First-principles data

HSE06 ΔSCF on r2SCAN+rVV10 geometries run on bare a-InGaZnO4 surface, Si atom (bonded to N and 3 C) of intact adsorbed SiMe3(NMe2), coverage 0.86 per nm² (remark: its lab check passed, but had no case like this; one small patch, and a learned potential made the glass) finished: Si 2p3/2 core-level binding energy (CLBE, from the surface's pre-adsorption vacuum level, aligned to one measured peak) = 106.81 eV
scalar-relativistic CCSD(T) run on pair of neutral Si and W atoms in vacuum, lowest electronic state found, relative to the separate atoms (remark: not checked against measurements; lacks spin-orbit coupling, which matters here) finished: pair potential V(r) at r = 0.9 Å = 186.6 eV, pair potential V(r) at r = 1 Å = 118.5 eV, pair potential V(r) at r = 1.1 Å = 75.15 eV, pair potential V(r) at r = 1.3 Å = 30.40 eV, pair potential V(r) at r = 1.4 Å = 18.76 eV, pair potential V(r) at r = 1.5 Å = 11.11 eV
r2SCAN meta-GGA run on Cu [Fm-3m, cubic], freestanding (111) thin film (t = 3.1 nm), 15 atomic layers, with 9 F atoms/nm² adsorbed in an ordered layer on the top face, 300 K, current along [10-1] (remark: not checked against measurements) finished: width-normalized ballistic conductance at ΔEF = -0.2 eV = 34.9 G₀/nm, width-normalized ballistic conductance at ΔEF = -0.1 eV = 35.6 G₀/nm, width-normalized ballistic conductance at ΔEF = +0.1 eV = 35.5 G₀/nm, width-normalized ballistic conductance at ΔEF = +0.2 eV = 35.8 G₀/nm
r2SCAN molecular dynamics run on Si(100)-(2×1), with one OH and one H on each dimer, and every OH on the same side of the row, then modified (OH replaced by Cl: 3.4 per nm²), recoil ejection of Cl from the surface, kick along the outward normal to the Cl atom, which has 1 Cl-Si bond to the surface and is outermost, 1.18 nm² cell at 0 K, one trajectory after a recoil of 5.035 eV finished: local magnetic moment in the atomic spheres of the Cl at 10.18 fs = 0.00 μ_B, local magnetic moment in the atomic spheres of the Cl at 22.53 fs = 0.00 μ_B, local magnetic moment in the atomic spheres of the Cl at 37.93 fs = 0.00 μ_B, local magnetic moment in the atomic spheres of the Cl at 55.53 fs = 0.36 μ_B, local magnetic moment in the atomic spheres of the Cl at 79.73 fs = 0.47 μ_B, local magnetic moment in the atomic spheres of the Cl at 108.33 fs = 0.50 μ_B
optB88-vdW//rev-vdW-DF2 run on Ru(CO)3 adsorbed on Ru(0001) precovered with 12.6 O per nm², 1.59 nm² cell (remark: the same calculation in rev-vdW-DF2 missed its lab check on clean surfaces) finished: reaction energy to form it from solid ruthenium and gaseous CH4, H2O and H2 = 4.89 eV
r2SCAN+rVV10 run on α-cristobalite SiO2 (101) with silanol number αOH = 4.9 nm⁻² (single silanols), surface O atom (bonded to Si, and to Hf of the adsorbate; 0.3 Å below the adsorbate-free surface's top heavy atom) beside the adsorbed product of the step O-Hf(C5H5)(NMe2)2* + H2S → O-Hf(C5H5)(NMe2)(SH)* + HNMe2 (earlier: HfCp(NMe2)3 binds at O-H and loses NMe2 as HNMe2), coverage 0.61 per nm² (remark: the product may have lower forms) finished: interatomic distance between bonded O and Si atoms = 1.60 Å, O–Hf bond length to the adsorbate = 1.95 Å
ωB97M-V/SMD//B3LYP-D4 run on aqueous oxidation of the Ge-Si bond of GeH-Si at a corner of a ten-atom cage cut from silicon and capped with H, as on a (111) face, with Si elsewhere (a cluster model of SiGe) by H2O2, 3 further explicit waters, etchant at 1 mol/L, multistep oxidation (remark: this method missed its lab check) finished: Eel(reactant complex) − Eel(separated reactants) = -25.2 kJ/mol, electronic energy of the first transition state (Si–O bond formation with 2 hydrogen transfers) with respect to the isolated reactants = 45.0 kJ/mol, electronic energy of the intermediate relative to the separated reactants (with the bond whole) = 42.6 kJ/mol, electronic energy of the second transition state relative to the separated reactants (Ge-O forms, Ge-Si breaks, O-O breaks and 2 H transfers) = 71.3 kJ/mol, electronic energy of the product complex relative to the isolated reactants = -431.5 kJ/mol
r2SCAN meta-GGA run on amorphous gallium zinc oxide with an atomic Ga:Zn ratio of 2:1, O atom (bonded to 2 Ga and 1 Zn; 2.81 Å from the defect) at an O vacancy holding one H (charge -1; as H on metal; the missing O was bonded to 3 Ga; nearest metals Ga at 1.8 Å, Ga at 2.4 Å, Ga at 2.5 Å, Ga at 2.6 Å and Zn at 3.0 Å) (remark: not checked against measurements; a learned potential made the glass; metals trap two of the electrons, and in HSE06 such forms are almost never as stable as charge +1; without the cell's charged background, about 0.2 eV higher per unit of positive charge; with the core hole its sign may differ) finished: initial-state O 1s binding energy relative to the average for oxygen in the defect-free film = 0.08 eV, initial-state chemical shift of the O 1s XPS binding energy from the same atom's defect-free value = -0.16 eV
HSE06 hybrid DFT run on aluminum nitride AlN, Pt_i defect (remark: a lower state may be missing; spin-orbit coupling matters here, and is left out; less sure for a partly filled d or f shell; the host's gap may be too narrow; this method missed its lab check) finished: (3+/4+) defect level above the top of the valence band = 0.45 eV, (3+/4+) defect level below the bottom of the conduction band = 5.15 eV, (+/3+) defect level above the top of the valence band = 1.04 eV, (+/3+) defect level below the bottom of the conduction band = 4.55 eV, (0/+) defect level above the top of the valence band = 1.82 eV, (0/+) defect level below the bottom of the conduction band = 3.78 eV
a mean-field microkinetic model on rev-vdW-DF2 (worse than guessing on published processes) run on Ir thermal ALD process Ir(CH2CHCH2)3/O2/NH3 on Ir(111), doses: 10 Pa for 2 s then 100 Pa for 10 s then 100 Pa for 10 s, with 5 s purges (remark: this model missed its lab check; the precursor already loosens a ligand as it lands; the model has no sink for the precursor's carbon, so any that stays limits growth; self-limited growth, with solid C favoured; not yet steady) finished: net Ir GPC at 100 °C = 0.81 atoms/nm²
HSE06 ΔSCF on r2SCAN geometries run on monoclinic HfO2 [P2_1/c, monoclinic], (C_O + S_O) complex, charge 0, on the O site with 3 Hf at 2.04 to 2.14 Å and the O site with 4 Hf at 2.14 to 2.25 Å, atom: Hf with 5 O at 2.05 to 2.33 Å, 1 C at 2.18 Å and 1 S at 2.55 Å, 2.2 Å from the defect (remark: such values missed their lab check, which had only other elements; the frozen core may make Hf's shifts 10 to 20% too large) finished: Hf 4f core-level shift (CLS) referenced to the ideal bulk crystal = -0.74 eV
DFT-LDA run on TiO2 in its rutile form, (110) film clamped to the lattice of IrO2, space group Cmm2, the ideal rutile cell's axes a ≤ b (remark: the same calculation in PBEsol on the r2SCAN+rVV10 structure missed its lab check) finished: ε∞,aa = 7.42, ion-clamped dielectric constant along b = 7.42, optical dielectric constant along the c axis = 7.44
transition-state theory on ωB97M-V//r2SCAN+rVV10 run on a-Si3N4 slab terminated by NH2 (4.3 nm⁻²) and NH (4.3 nm⁻²), reaction Mo(CO)6 → Mo(CO)5* + CO at a full inhibitor layer of CF3COOH (bound by CF3COOH + NH2* → C2O2F3* + NH3; 3.4 per nm²), less one molecule per cell,, 1.16 nm² cell, gas at 10 Pa (remark: not checked against measurements; its edge-sharing tetrahedra may be unusually reactive; one patch of a glass that a learned potential made; the slab has a lower form; with estimated vibrations) finished: log10(net TOF / s⁻¹) at 150 °C, without competing reactions = -9.7, log10(net TOF / s⁻¹) at 250 °C, without competing reactions = -8.0, log10(net TOF / s⁻¹) at 350 °C, without competing reactions = -6.9
DFT-LDA run on polar orthorhombic (Pca21) HfO2 with Ce on 6.25% of the cation sites, (111) film at +3% biaxial strain, one quasi-random Hf30Ce2O64 cell (remark: not checked against measurements) finished: a-axis lattice constant = 5.265 Å, b-axis length = 5.074 Å, c-axis lattice constant = 5.076 Å
detailed balance with unit sticking on rev-vdW-DF2 run on adsorbed CH2NH on Mo(321) (remark: this method missed its lab check on binding energies) finished: log10 k_des(200 °C) in s⁻¹ = -10.7, log10 k_des(300 °C) in s⁻¹ = -5.7, log10 k_des(400 °C) in s⁻¹ = -2.3
optB88-vdW//rev-vdW-DF2 run on CH2CCH2* → CH2CCH* + H* on Al/Ir-terminated IrAl(110) (remark: the same calculation in rev-vdW-DF2 missed its lab check) finished: Ea from the adsorbed reactant = 0.73 eV, ETS relative to the gas-phase reactant = -0.99 eV
ωB97M-V/SMD//B3LYP-D4 with no outer waters run on binding of Br⁻ to [Co(H2O)6]²⁺ in aqueous solution to form [CoBr(H2O)5]⁺ and H2O (remark: this method missed its lab check; the method's mean absolute error on like measurements is 8.1 log units) finished: log stability constant (log₁₀ K) at 25 °C = 5.3, ΔG° of reaction at 25 °C = -30.4 kJ/mol
PW6B95-D3(BJ)//ωB97X-D3(BJ) run on gas-phase reaction C6H5NH2 + SiF(OSiH3)3 → HF + Si(OSiH3)3(NHC6H5), second reactant: a molecular model of a fluoride; surface modeled: silica (remark: not checked against measurements) finished: ΔrH(298 K) = 73.0 kJ/mol
r2SCAN-D4//PBE0-D3(BJ) run on gas-phase reaction Si(CH3)3(N(CH3)2) → Si(CH3)3(NCH3) + CH3 finished: ΔrH(298 K) = 313.3 kJ/mol
HSE06 ΔSCF on r2SCAN geometries run on amorphous InGaZnO_x (In/Ga/Zn molar ratio 2/1/1), In atom (neighbours O at 2.09, 2.10, 2.16, 2.18 and 2.25 Å; nearest metal In at 3.09 Å; 2.19 Å from the defect) at an O vacancy (charge +2; the missing O was bonded to 2 In and 1 Ga; nearest metals In at 2.2 Å, Ga at 2.9 Å, Zn at 3.2 Å, In at 3.4 Å and Ga at 3.8 Å) (remark: not checked against measurements; a learned potential made the glass; without the cell's charged background, about 0.2 eV higher per unit of positive charge) finished: XPS chemical shift ΔEb of the In 3d level relative to its mean in the defect-free film = 0.53 eV
transition-state theory with Eckart tunneling on PBE0-D3(BJ)//ωB97X-D3(BJ) run on ligand redistribution Rh(CH2CHCH2)(CO)2(g) + SiH2Cl2(g) → RhCl(CO)2(g) + SiH2ClCH2CHCH2(g) (remark: not checked against measurements) finished: common logarithm of the high-pressure limiting rate coefficient in cm³ molecule⁻¹ s⁻¹ at 100 °C = -28.4, common logarithm of the high-pressure limiting rate coefficient in cm³ molecule⁻¹ s⁻¹ at 200 °C = -25.7, common logarithm of the high-pressure limiting rate coefficient in cm³ molecule⁻¹ s⁻¹ at 300 °C = -23.9, common logarithm of the high-pressure limiting rate coefficient in cm³ molecule⁻¹ s⁻¹ at 400 °C = -22.7
optB88-vdW//rev-vdW-DF2 run on PtF5* -> PtF4* + F* on PtSi(011) with Si termination, in the b < a < c setting (remark: this method puts whole depositions too far uphill) finished: energy change of the surface reaction, each species adsorbed on its own = -3.01 eV
r2SCAN meta-GGA run on amorphous In-Ga-Zn oxide (In:Ga:Zn = 2:1:2), Zn atom (neighbours O at 1.93, 1.98, 2.01 and 2.04 Å; nearest metal Zn at 3.02 Å; 3.02 Å from the defect) at interstitial H (charge +1; as a hydroxyl; nearest metals Ga at 2.4 Å, In at 2.4 Å, In at 2.7 Å, Zn at 2.8 Å and Zn at 3.0 Å) (remark: such values missed their lab check; a learned potential made the glass) finished: zinc-67 quadrupolar coupling C_Q = 11.7 MHz, electric-field-gradient (EFG) asymmetry η = 0.56
LAK + Boltzmann transport with a constant mean free path run on intermetallic LaRh [Cmcm, orthorhombic], r2SCAN structure, axes a < c < b (remark: not checked against measurements) finished: transverse Lorentz-force magnetoresistance Δρ/ρ (mean over three axes, B × MFP = 100 T nm) = 2.4 %, transverse Lorentz-force magnetoresistance Δρ/ρ (mean over three axes, B × MFP = 1000 T nm) = 74 %, orbital Δρ/ρ (B ∥ I, three-axis average, Bℓ = 100 T nm) = 1.0 %, orbital Δρ/ρ (B ∥ I, three-axis average, Bℓ = 1000 T nm) = 25 %